Computed values

## NaO2Cl (space group No. 63)
r2SCAN+D4 results
softest optical mode frequency at q = 0 (negative if unstable): -80.81 cm^-1
average electronic part of the relative permittivity: 2.624
static refractive index n(0) averaged over directions: 1.620

## SnZnTe2 (space group P3m1)
LDA results
softest optical mode frequency at q = 0 (negative if unstable): 23.38 cm^-1

## SrCa5O6 (space group C2/m)
r²SCAN results
softest optical mode frequency at q = 0 (negative if unstable): 153.5 cm^-1
κl,avg (300 K): 8.867 W/(m K)
average lattice thermal conductivity of the isotopically pure crystal at room temperature: 8.962 W/(m K)

## La4Ca2Ge2ON (space group No. 139)
GGA-PBEsol results
softest optical mode frequency at q = 0 (negative if unstable): 16.94 cm^-1

## Nb5Mo (space group P4/mmm)
vdW-DF2 results
softest optical mode frequency at q = 0 (negative if unstable): 53.60 cm^-1

## GaTe (space group R-3m), +1.5% uniaxial strain along [11-20], other dimensions held
r2SCAN+D3(BJ) results
softest optical mode frequency at q = 0 (negative if unstable): 48.21 cm^-1

## RhCaO6I (space group No. 149)
GGA-PBEsol results
softest optical mode frequency at q = 0 (negative if unstable): 170.2 cm^-1
average electronic part of the relative permittivity: 6.098
static refractive index n(0) averaged over directions: 2.469
Δn (ne − no): -0.830

## VRu2Zn (space group Fm-3m), at 10 GPa
HISS+SOC results
softest optical mode frequency at q = 0 (negative if unstable): 195.9 cm^-1